First-principles data

Within vdW-DF-C09, intermetallic La2Ni2Au (Cmmm) (-2.4% biaxial strain in the (001) plane, other dimensions held) is found to have a near-Fermi-level density of states (DOS, window half-width ≈ 0.2 eV) of 0.765 states/eV per atom.

intermetallic MnCo2Ga3 (P4/mmm) was studied in rSCAN, where its near-Fermi-level density of states (DOS, window half-width ≈ 0.2 eV) equals 0.366 states/eV per atom, its spin polarization ratio near the Fermi energy equals -7.89 % and its maximum atom-resolved spin moment equals 2.856 μ_B.

Within DFT-PBEsol, intermetallic TiMo3 (R-3m) (+1.5% biaxial strain in the (11-20) plane) is found to have a near-Fermi-level density of states (DOS, window half-width ≈ 0.2 eV) of 0.807 states/eV per atom, a mean Fermi velocity ⟨v_F⟩ of 5.283 10⁵ m/s, a strain-induced change in total energy of 6.859 meV per atom and an average in-plane stress (σ_xx + σ_yy)/2 (tensile > 0) of 4.891 GPa.

Within DFT-r2SCAN, intermetallic LaZr (Pm-3m) (remark: doubtful) is found to have a near-Fermi-level density of states (DOS, window half-width ≈ 0.2 eV) of 1.477 states/eV per atom and a mean Fermi velocity ⟨v_F⟩ of 3.073 10⁵ m/s.

PtSbSe (Pmn21) was studied in WC, where its near-Fermi-level density of states (DOS, window half-width ≈ 0.2 eV) equals 0.501 states/eV per atom.

Within WC, lanthanum titanium nickel germanide (LaTiNi2Ge2) (P-3m1) is found to have a near-Fermi-level density of states (DOS, window half-width ≈ 0.2 eV) of 0.649 states/eV per atom.

Within DFT-r2SCAN, MnAu2Ag6 (P-1) (-2% uniaxial strain along [100]) is found to have a near-Fermi-level density of states (DOS, window half-width ≈ 0.2 eV) of 0.306 states/eV per atom, a spin polarization ratio near the Fermi energy of -13.67 % and a maximum atom-resolved spin moment of 4.130 μ_B.

bismuth iron aluminum oxide (Bi2FeAlO6) (P4/mmm) was studied in MS0, where its near-Fermi-level density of states (DOS, window half-width ≈ 0.2 eV) equals 0.167 states/eV per atom, its spin polarization ratio near the Fermi energy equals -99.57 % and its maximum atom-resolved spin moment equals 0.856 μ_B.

Within DFT-r2SCAN, ordered Sn2.5Si0.5C2 (Cm) (at 8 GPa) is found to have a near-Fermi-level density of states (DOS, window half-width ≈ 0.2 eV) of 0.302 states/eV per atom.

Within DFT-r2SCAN, intermetallic Mg2CdAuZn4 (Pm) is found to have a near-Fermi-level density of states (DOS, window half-width ≈ 0.2 eV) of 0.366 states/eV per atom.

Within DFT-PBEsol, molybdenum chromium carbide (Mo2Cr2C3) (C2/m) (-1.5% uniaxial strain along [010]) is found to have a near-Fermi-level density of states (DOS, window half-width ≈ 0.2 eV) of 0.642 states/eV per atom, a strain-induced change in total energy of 2.713 meV per atom and a σ (uniaxial, tension positive) of -5.667 GPa.

MgAu2Ga (Fm-3m) was studied in MS1, where its near-Fermi-level density of states (DOS, window half-width ≈ 0.2 eV) equals 0.269 states/eV per atom and its mean Fermi velocity ⟨v_F⟩ equals 11.76 10⁵ m/s.

hafnium cobalt nickel silicide (HfCo2NiSi5) (P3m1) was studied in SOGGA, where its near-Fermi-level density of states (DOS, window half-width ≈ 0.2 eV) equals 0.392 states/eV per atom.

Within DFT-r2SCAN, copper(II) cyanamide (R-3m) (-4.5% uniaxial strain along [0001]) is found to have a near-Fermi-level density of states (DOS, window half-width ≈ 0.2 eV) of 0.454 states/eV per atom, a mean Fermi velocity ⟨v_F⟩ of 4.148 10⁵ m/s, a strain-induced change in total energy of 19.50 meV per atom and a σ (uniaxial, tension positive) of -13.22 GPa.

ruthenium nickel silicide (Ru4NiSi5) (C2/m) was studied in DFT-PBEsol, where its near-Fermi-level density of states (DOS, window half-width ≈ 0.2 eV) equals 0.533 states/eV per atom.

WCo3Si5 (I-4m2) (+1.6% biaxial strain in the (001) plane) was studied in DFT-HSE06, where its near-Fermi-level density of states (DOS, window half-width ≈ 0.2 eV) equals 0.213 states/eV per atom, its strain-induced change in total energy equals 6.435 meV per atom and its average in-plane stress (σ_xx + σ_yy)/2 (tensile > 0) equals 4.216 GPa.